First-principles data

DFT (r2SCAN) gives ZrPt9Ga2 (P4/mmm) a g(EF) of 0.59 per eV per atom.